Computed values

HSE06 run on chalcopyrite copper aluminum sulfide(1 1 0) surface in I-42d, no. 122, 9.4 Å slab finished: calculated band gap = 2.60 eV [measured: bulk CuAlS2 (chalcopyrite, I-42d): band gap 3.49 eV (300 K, direct, electroreflectance)]
PBE run on OsNaBa2O6 in Fm-3m, no. 225, neutral vacant oxygen site, supercell of 30 atoms (remark: doubtful) finished: density of states within about 0.4 eV of the Fermi level = 0.374 states/eV per atom, spin polarisation near the Fermi level = 63.51 %, net spin moment of the cell = 4.972 μB
PBE run on B20 manganese monosilicide(0 0 1) surface, 4.5 Å slab finished: surface energy = 2.01 J/m²
PBEsol run on Mo2WSi6 in C222, no. 21, neutral vacant silicon site (next to 2 Mo, 5 Si and 3 W), 36-atom simulation cell, with respect to the elemental phases finished: defect formation energy = 1.60 eV
PBEsol run on GeBi2Te4, 2D form, in-plane strain ε_xx = ε_yy = +1% finished: lattice constant a = 4.298 Å, height between the outermost atoms = 11.01 Å
LDA run on In3GaO6 in R3 finished: calculated widest gap near the Fermi level = 1.042 eV, calculated gap between filled and empty levels = 1.042 eV
r2SCAN run on NiS in P-3m1 finished: density of states within about 0.4 eV of the Fermi level = 0.712 states/eV per atom
PBE run on Pb6S5Se(1 0 0) surface in C2/m, no. 12, 12.8 Å slab finished: ionization potential = 4.51 eV